First-principles data

## TiPt2Ga2 in No. 59
r2SCAN meta-GGA results
average QTAIM atomic volume of Ti: 9.9 Å3
average QTAIM atomic volume of Pt: 22.8 Å3
average QTAIM atomic volume of Ga: 14.0 Å3

## Al2O3 in C2/m
r2SCAN meta-GGA results
average QTAIM atomic volume of Al: 3.3 Å3
average QTAIM atomic volume of O: 13.1 Å3

## SrNi2Ir in R-3m
r2SCAN meta-GGA results
average QTAIM atomic volume of Sr: 19.8 Å3
average QTAIM atomic volume of Ni: 15.5 Å3
average QTAIM atomic volume of Ir: 26.6 Å3

## Na2LiLaI6 in No. 146
r2SCAN+rVV10 results
average QTAIM atomic volume of Na: 10.1 Å3
average QTAIM atomic volume of Li: 4.4 Å3
average QTAIM atomic volume of La: 23.0 Å3
average QTAIM atomic volume of I: 54.3 Å3